DFT results

Ba2ZnGe3 in P6_3/mmc, No. 194 by r²SCAN → imaginary part of the interband dielectric function at 0.5 eV 13, imaginary part of the interband dielectric function at 0.75 eV 9.6, imaginary part of the interband dielectric function at 1 eV 7.8, imaginary part of the interband dielectric function at 1.25 eV 17, imaginary part of the interband dielectric function at 1.5 eV 20, imaginary part of the interband dielectric function at 2 eV 17
Sr2CaPd4Bi3 in P-4m2, No. 115 by r2SCAN+rVV10 → imaginary part of the interband dielectric function at 3 eV 11, imaginary part of the interband dielectric function at 5 eV 6.1
MgTiRhIr in F-43m, No. 216 by r²SCAN → imaginary part of the interband dielectric function at 3 eV 18, imaginary part of the interband dielectric function at 5 eV 10
BaZn2Al3 in P6/mmm, No. 191 by r²SCAN → imaginary part of the interband dielectric function at 0.5 eV 67, imaginary part of the interband dielectric function at 0.75 eV 52, imaginary part of the interband dielectric function at 1 eV 33, imaginary part of the interband dielectric function at 1.25 eV 22, imaginary part of the interband dielectric function at 1.5 eV 22, imaginary part of the interband dielectric function at 2 eV 30
Zr4PdC2 in Cmcm, No. 63 by r²SCAN → imaginary part of the interband dielectric function at 0.5 eV 55, imaginary part of the interband dielectric function at 0.75 eV 45, imaginary part of the interband dielectric function at 1 eV 34, imaginary part of the interband dielectric function at 1.25 eV 26, imaginary part of the interband dielectric function at 1.5 eV 19, imaginary part of the interband dielectric function at 2 eV 13
Pd4Au4Bi in I4/mmm by r²SCAN → imaginary part of the interband dielectric function at 0.5 eV 103, imaginary part of the interband dielectric function at 0.75 eV 69, imaginary part of the interband dielectric function at 1 eV 45, imaginary part of the interband dielectric function at 1.25 eV 32, imaginary part of the interband dielectric function at 1.5 eV 28, imaginary part of the interband dielectric function at 2 eV 18
Ac2RhBr in R-3m, No. 166 by r2SCAN+rVV10 → imaginary part of the interband dielectric function at 3 eV 9.8, imaginary part of the interband dielectric function at 5 eV 4.7
Y4Ni3Al in Pmm2, No. 25 by r²SCAN → imaginary part of the interband dielectric function at 3 eV 9.6, imaginary part of the interband dielectric function at 5 eV 4.9
CaNiBi2 in P4/nmm, No. 129 by r2SCAN+rVV10 → imaginary part of the interband dielectric function at 0.5 eV 67, imaginary part of the interband dielectric function at 0.75 eV 45, imaginary part of the interband dielectric function at 1 eV 21, imaginary part of the interband dielectric function at 1.25 eV 17, imaginary part of the interband dielectric function at 1.5 eV 13, imaginary part of the interband dielectric function at 2 eV 8.1
LaRhPdP2 in P4/nmm, No. 129 by r²SCAN → imaginary part of the interband dielectric function at 3 eV 12, imaginary part of the interband dielectric function at 5 eV 8.4
HfAgAu6 in C2/m by r²SCAN → imaginary part of the interband dielectric function at 0.5 eV 65, imaginary part of the interband dielectric function at 0.75 eV 45, imaginary part of the interband dielectric function at 1 eV 32, imaginary part of the interband dielectric function at 1.25 eV 33, imaginary part of the interband dielectric function at 1.5 eV 24, imaginary part of the interband dielectric function at 2 eV 17
Hf2ZrSe in Cmcm, No. 63 by r²SCAN → imaginary part of the interband dielectric function at 3 eV 16, imaginary part of the interband dielectric function at 5 eV 9.3